crystal & theory & remark & base-10 logarithm of the per-molecule reaction rate in s⁻¹ at 200 °C and p(co-reactant) = 100 Pa & base-10 logarithm of the per-molecule reaction rate in s⁻¹ at 300 °C and p(co-reactant) = 100 Pa & base-10 logarithm of the per-molecule reaction rate in s⁻¹ at 400 °C and p(co-reactant) = 100 Pa \\
\hline
the gas-phase reaction Nb(NtBu)(NEt2)3 + H2O → Nb(NtBu)(NEt2)2(OH) + HNEt2 & transition-state theory on ωB97M-V//PBE0-D3(BJ) & not checked against measurements; the reactants first form a complex; the barrier from the reactants' complex may be much higher & 1.7 & 1.7 & 1.7 \\
gas-phase reaction AsEt3 + NH3 → AsEt2(NH2) + C2H6 & transition-state theory on PBE0-D3(BJ) & not checked against measurements; the barrier from the reactants' complex may be much higher & -25.0 & -20.1 & -16.7 \\
gas-phase reaction WCp2H2 + H2O → WCp2H(OH) + H2 & transition-state theory on ωB97M(2)//PBE0-D3(BJ) & not checked against measurements; the barrier from the reactants' complex may be much higher & -21.2 & -17.0 & -14.0 \\
gas-phase reaction Ti(OEt)4 + H2 → TiH(OEt)3 + EtOH & transition-state theory on r2SCAN-D4//PBE0-D3(BJ) & not checked against measurements; the saddle lies below the separated products & -11.1 & -8.5 & -6.7 \\
gas-phase reaction MoEt6 + NH3 → MoEt5(NH2) + C2H6 & transition-state theory on PBE0-D3(BJ) & not checked against measurements; the barrier from the reactants' complex may be much higher & -7.8 & -6.0 & -4.7 \\
gas-phase reaction AlMe2(OiPr) + HF → AlMeF(OiPr) + CH4 & transition-state theory on ωB97M(2)//PBE0-D3(BJ) & not checked against measurements; the reactants first form a complex; the barrier from the reactants' complex may be much higher & 3.9 & 3.6 & 3.5 \\
gas-phase reaction Te(iPr)2 + NH3 → Te(iPr)(NH2) + C3H8 & transition-state theory on ωB97M-V//PBE0-D3(BJ) & not checked against measurements; the barrier from the reactants' complex may be much higher & -25.0 & -20.2 & -16.8 \\
the gas-phase reaction HfEt4 + NH3 → HfEt3(NH2) + C2H6 & transition-state theory on PBE0-D3(BJ) & not checked against measurements; the barrier from the reactants' complex may be much higher & -0.6 & -0.2 & 0.2 \\